First-principles data

At the r²SCAN level, gallium-silicon-arsenic-selenium glass (9 at.% Ga, 36 at.% Si, 6 at.% As and 49 at.% Se) (remark: a learned potential made the glass) shows an εs of 8.79.
At the r²SCAN level, Hf17.7Nb13.4O68.9 glass (remark: a learned potential made the glass) shows an εs of 21.4.
According to r²SCAN, Si34.7Ca2.2O46.1N17 glass (remark: a learned potential made the glass) has an εs of 5.36.
According to r²SCAN, amorphous Zn70W20In10 oxide (remark: a learned potential made the glass) has an εs of 13.8.
At the r²SCAN level, amorphous Hf55Lu40Si5 oxynitride with 50% N (remark: a learned potential made the glass) shows an εs of 20.3.
According to r²SCAN, Sb3S7 glass (remark: a learned potential made the glass) has an εs of 13.8.
At the r²SCAN level, Si32.4Ca5.3O46.7N15.6 glass (remark: a learned potential made the glass) shows an εs of 6.16.
At the r²SCAN level, Al17.3Si12.6Mg9.4O60.6 glass (remark: a learned potential made the glass) shows an εs of 7.44.
At the r²SCAN level, B26.6Al12.9Y3.4O42.9N14.3 glass (remark: a learned potential made the glass) shows an εs of 6.54.
According to r²SCAN, La29.6Sc10.4O60 glass (remark: a learned potential made the glass) has an εs of 25.4.
According to r²SCAN, Al35.8Hf3.5O60.7 glass (remark: a learned potential made the glass) has an εs of 9.67.
According to r²SCAN, amorphous Si49Al17B17Ca17 oxide (remark: a learned potential made the glass) has an εs of 6.52.
According to r²SCAN, Hf30La1.7Ta1.7O66.7 glass (remark: a learned potential made the glass) has an εs of 18.1.
At the r²SCAN level, Si15.9B13.2Ca9.7O61.2 glass (remark: a learned potential made the glass) shows an εs of 6.23.
At the r²SCAN level, germanium-antimony-selenium glass (14 at.% Ge, 20 at.% Sb and 66 at.% Se) (remark: a learned potential made the glass) shows an εs of 15.1.
At the r²SCAN level, (Al0.77B0.15Y0.08)2O3 glass (remark: a learned potential made the glass) shows an εs of 8.19.